Simulation summary

amorphous In-Ga oxide (In:Ga = 1:5), O atom (bonded to 3 Ga at 1.89 to 1.98 Å), defect-free, quenched sample 3 by LAK on r2SCAN geometries (remark: such values missed their lab check; a learned potential made the glass) => NQCC C_Q for ¹⁷O 4.63 MHz
amorphous In-Ga oxide (In:Ga = 2:1), O atom (bonded to 4 In; 3.86 Å from the defect) at interstitial H (charge -1; as a hydroxyl; nearest metals In at 2.5 Å, In at 2.6 Å, In at 2.7 Å, Ga at 2.8 Å and Ga at 3.1 Å) by HSE06 on r2SCAN geometries (remark: such values missed their lab check; a learned potential made the glass; metals trap two of the electrons, and in HSE06 such forms are almost never as stable as charge +1; includes a lasting rearrangement of the glass) => NQCC C_Q for ¹⁷O 2.70 MHz
amorphous Ga-Zn mixed oxide with a molar Ga-to-Zn ratio of 1:1, O atom (bonded to 2 Ga and 1 Zn; 3.55 Å from the defect) at interstitial H (charge -1; as H on metal; nearest metals Zn at 1.6 Å, Zn at 1.7 Å, Ga at 3.2 Å, Ga at 3.2 Å and Ga at 3.5 Å) by HSE06 on r2SCAN geometries (remark: such values missed their lab check; a learned potential made the glass; usually not the lowest form at this charge; includes a lasting rearrangement of the glass) => NQCC C_Q for ¹⁷O 4.91 MHz
amorphous In-Zn mixed oxide with a molar In-to-Zn ratio of 1:2, O atom (bonded to 1 In and 3 Zn at 1.94 to 2.24 Å), defect-free quenched configuration #6 by LAK on r2SCAN geometries (remark: such values missed their lab check; a learned potential made the glass) => NQCC C_Q for ¹⁷O 3.62 MHz
a-InGaZnO (In:Ga:Zn = 1:4:1), O atom (bonded to 1 In and 2 Ga; 2.87 Å from the defect) at an O vacancy (charge +2; the missing O was bonded to 3 Ga; nearest metals Ga at 2.4 Å, Ga at 2.8 Å, Ga at 2.9 Å, Ga at 3.2 Å and Ga at 3.3 Å) by LAK on r2SCAN geometries (remark: such values missed their lab check; a learned potential made the glass; includes a lasting rearrangement of the glass) => NQCC C_Q for ¹⁷O 4.69 MHz
amorphous Ga-Zn mixed oxide with a molar Ga-to-Zn ratio of 5:1, O atom (bonded to 2 Ga and 2 Zn; 2.81 Å from the defect) at an O vacancy (charge 0; the missing O was bonded to 3 Ga; nearest metals Ga at 1.5 Å, Ga at 1.6 Å, Ga at 2.3 Å, Ga at 3.4 Å and Ga at 3.4 Å) by HSE06 on r2SCAN geometries (remark: such values missed their lab check; a learned potential made the glass; the sign means little, as η is near 1) => NQCC C_Q for ¹⁷O -1.89 MHz
a-InGaZnO (In:Ga:Zn = 2:3:1), O atom (bonded to 3 Ga at 1.86 to 1.90 Å), defect-free quenched configuration #8 by r2SCAN with semicore states (remark: such values missed their lab check; a learned potential made the glass) => NQCC C_Q for ¹⁷O 5.98 MHz
InGaZnO$_4$ (amorphous), O atom (bonded to 1 In, 1 Ga and 1 Zn; 3.33 Å from the defect) at an O vacancy with one H 2.7 Å away (charge -1; as H on metal; the missing O was bonded to 1 In and 2 Zn; the metals nearest to the vacant site are Zn at 1.2 Å, Zn at 1.8 Å, In at 2.3 Å, Ga at 2.9 Å and Ga at 2.9 Å) by HSE06 on r2SCAN geometries (remark: such values missed their lab check; a learned potential made the glass; metals trap two of the electrons, and in HSE06 such forms are almost never as stable as charge +1) => NQCC C_Q for ¹⁷O 4.93 MHz
amorphous In-Zn mixed oxide with a molar In-to-Zn ratio of 2:1, O atom (bonded to 3 In and 1 Zn at 2.09 to 2.47 Å), defect-free quenched configuration #3 by r2SCAN with semicore states (remark: such values missed their lab check; a learned potential made the glass) => NQCC C_Q for ¹⁷O 2.02 MHz
amorphous In-Zn mixed oxide with a molar In-to-Zn ratio of 1:5, O atom (bonded to 4 Zn; 3.85 Å from the defect) at interstitial H (charge -1; as a hydroxyl; nearest metals Zn at 2.3 Å, Zn at 2.5 Å, Zn at 2.5 Å, Zn at 2.5 Å and In at 2.8 Å) by r²SCAN (remark: such values missed their lab check; a learned potential made the glass; it may ionize in a larger cell; metals trap two of the electrons, and in HSE06 such forms are almost never as stable as charge +1; includes a lasting rearrangement of the glass) => NQCC C_Q for ¹⁷O -2.90 MHz, electric field gradient asymmetry parameter 0.59
amorphous In-Ga oxide (In:Ga = 1:2), O atom (bonded to 2 In and 1 Ga; 3.13 Å from the defect) at an O vacancy (charge 0; the missing O was bonded to 3 In and 1 Ga; nearest metals Ga at 1.8 Å, In at 2.0 Å, In at 2.0 Å, In at 2.8 Å and In at 3.6 Å) by LAK on r2SCAN geometries (remark: such values missed their lab check; a learned potential made the glass) => NQCC C_Q for ¹⁷O 5.19 MHz
a-InGaZnO (In:Ga:Zn = 2:1:2), O atom (bonded to 3 In and 1 Zn; 3.51 Å from the defect) at an O vacancy holding two H (charge +2; as one H on metal and a hydroxyl; the missing O was bonded to 3 In and 1 Zn; nearest metals Zn at 1.9 Å, In at 2.1 Å, In at 2.2 Å, Ga at 3.7 Å and In at 3.8 Å) by LAK on r2SCAN geometries (remark: such values missed their lab check; a learned potential made the glass) => NQCC C_Q for ¹⁷O -2.21 MHz
amorphous In-Ga-Zn oxide (In:Ga:Zn = 2:1:3), O atom (bonded to 2 In and 2 Zn at 1.97 to 2.29 Å), defect-free, quenched sample 4 by LAK on r2SCAN geometries (remark: such values missed their lab check; a learned potential made the glass) => NQCC C_Q for ¹⁷O 2.89 MHz
a-InGaZnO (In:Ga:Zn = 3:2:1), O atom (bonded to 2 In, 1 Ga and 1 Zn; 3.34 Å from the defect) at an O vacancy (charge +2; the missing O was bonded to 2 In and 1 Ga; nearest metals Ga at 2.1 Å, In at 2.4 Å, In at 2.4 Å, In at 3.5 Å and Ga at 3.7 Å) by LAK on r2SCAN geometries (remark: such values missed their lab check; a learned potential made the glass) => NQCC C_Q for ¹⁷O 3.17 MHz
amorphous Ga-Zn oxide (Ga:Zn = 1:5), O atom (bonded to 1 Ga and 2 Zn; 3.06 Å from the defect) at an O vacancy (charge 0; the missing O was bonded to 2 Ga and 1 Zn; nearest metals Ga at 1.3 Å, Ga at 1.5 Å, Zn at 2.6 Å, Zn at 3.1 Å and Zn at 3.1 Å) by LAK on r2SCAN geometries (remark: such values missed their lab check; a learned potential made the glass) => NQCC C_Q for ¹⁷O 3.49 MHz
amorphous Ga-Zn oxide (Ga:Zn = 2:1), O atom (bonded to 2 Ga and 1 Zn; 2.66 Å from the defect) at an O vacancy holding two H (charge 0; as two H on metals; the missing O was bonded to 2 Ga and 1 Zn; nearest metals Ga at 1.7 Å, Ga at 1.9 Å, Zn at 2.0 Å, Zn at 3.0 Å and Ga at 3.1 Å) by LAK on r2SCAN geometries (remark: such values missed their lab check; a learned potential made the glass) => NQCC C_Q for ¹⁷O 5.04 MHz
Ga$_2$O$_3$ (amorphous), O atom (neighbours Ga at 1.90 Å (which has 4 O), Ga at 1.94 Å (4 O), Ga at 1.98 Å (5 O); 1.47 Å from the defect) at an O vacancy (charge +2; the missing O was bonded to 4 Ga; nearest metals Ga at 2.1 Å, Ga at 2.1 Å, Ga at 2.3 Å, Ga at 2.4 Å and Ga at 3.1 Å) by LAK on r2SCAN geometries (remark: such values missed their lab check; a learned potential made the glass) => NQCC C_Q for ¹⁷O 5.52 MHz, electric field gradient asymmetry parameter 0.58
amorphous Ga-Zn mixed oxide with a molar Ga-to-Zn ratio of 1:2, O atom (bonded to 1 Ga and 2 Zn at 1.83 to 1.94 Å), defect-free quenched configuration #7 by r2SCAN with semicore states (remark: such values missed their lab check; a learned potential made the glass) => NQCC C_Q for ¹⁷O 5.49 MHz
amorphous In-Ga mixed oxide with a molar In-to-Ga ratio of 1:1, O atom (bonded to 2 In and 1 Ga; 2.95 Å from the defect) at an O vacancy (charge +2; the missing O was bonded to 3 In and 1 Ga; nearest metals In at 2.3 Å, Ga at 2.4 Å, In at 2.6 Å, In at 2.8 Å and In at 3.8 Å) by r²SCAN (remark: such values missed their lab check; a learned potential made the glass) => NQCC C_Q for ¹⁷O 5.57 MHz, electric field gradient asymmetry parameter 0.58